Simulation summary

| compound | system | method | theoretical bandgap energy [eV] |
|---|---|---|---|
| BaAuSn | (100)-oriented slab, ca. 10 Å thick, in the ordered crystal's own setting | hybrid DFT (HSE06) | 0.0 |